Nb2F (space group Fmmm, No. 69)
functional: RPBE
remark: doubtful: it includes the strain energy of another functional's geometry
formation energy per atom: -0.84 eV atom⁻¹

Zn2GeTe3 (space group P3m1, No. 156)
functional: SevenNet-0 (machine-learned potential)
remark: doubtful: it includes the strain energy of another functional's geometry
formation energy per atom: -0.32 eV atom⁻¹

barium zirconium trisulfide (space group P6_3/mmc, No. 194)
functional: rSCAN
remark: doubtful: it includes the strain energy of another functional's geometry
formation energy per atom: -2.05 eV atom⁻¹

ordered Sn0.5Si0.5O2 (space group P-3m1, No. 164)
functional: DFT-LDA
remark: doubtful: it includes the strain energy of another functional's geometry
formation energy per atom: -2.07 eV atom⁻¹

Sn6C5Ge (space group P3m1, No. 156)
functional: DFT (PBE)
remark: doubtful: it includes the strain energy of another functional's geometry
formation energy per atom: 0.88 eV atom⁻¹

ordered BaZr0.5Hf0.5O3 (space group P4/mmm, No. 123)
functional: DFT (PBEsol)
remark: doubtful: it includes the strain energy of another functional's geometry
formation energy per atom: -3.44 eV atom⁻¹

K2TaVO6 (space group P4/mmm, No. 123)
functional: DFT (PBEsol)
formation energy per atom: -2.46 eV atom⁻¹

Y2InSn5 (space group I4/mmm, No. 139)
functional: DFT (PBE)
formation energy per atom: -0.44 eV atom⁻¹

NaInS2 (space group R-3m)
functional: MACE-MPA-0 (machine-learned potential)
formation energy per atom: -0.88 eV atom⁻¹

Ge2SbGaTe5 (space group P3m1)
functional: DFT (PBEsol)
remark: doubtful: it includes the strain energy of another functional's geometry
formation energy per atom: -0.14 eV atom⁻¹

Rb4CuNiF8 (space group I4/mcm, No. 140)
functional: PBE+U
formation energy per atom: -2.63 eV atom⁻¹

K3Ni2O4 (space group Cmcm, No. 63)
functional: PBE+U
formation energy per atom: -1.31 eV atom⁻¹